Computed values

With r²SCAN, we obtain for Sc3GaN4 (P4/mmm) (using the Sc3InN4 cell parameters) a calculated energy gap of 0.76 eV.
With r²SCAN, we obtain for RbYTiO4 (I4mm) a calculated energy gap of 2.87 eV.
With HSE06@PBE, we obtain for BCT-ZnO a calculated energy gap of 2.56 eV. Experimentally, ZnO (phase not stated) has a band gap of 3.44 eV (direct, extrapolated to 0 K).
Calculations on HfZrFeAl (F-43m) with GGA-PBE yield a calculated energy gap of 0.00 eV.
With PW91, we obtain for Mn6ZnGeC2 (P4/mmm) a calculated energy gap of 0.00 eV.
Calculations on Mo4S4SeTe3 (P3m1) with SCAN yield a calculated energy gap of 0.00 eV.
Calculations on InGaAl2AsSb3 (Pm) (+1% strain applied along the [010] axis) with r2SCAN+rVV10 yield a calculated energy gap of 0.41 eV.
With GGA-PBE, we obtain for MgCd3O4 (P3m1) a calculated energy gap of 0.18 eV.
With GGA-PBEsol, we obtain for Hf3VC2N2 (R3m) a calculated energy gap of 0.00 eV.
With r²SCAN, we obtain for a 2D form of WMoS4 (biaxial in-plane strain ε = +0.5%) a calculated energy gap of 1.64 eV.
Calculations on CsInPb2F6 (R3) with WC yield a calculated energy gap of 3.56 eV.
Calculations on Ge5Si9 (R3m) ((10-10)-plane biaxial strain: +1%) with RPBE yield a calculated energy gap of 0.33 eV.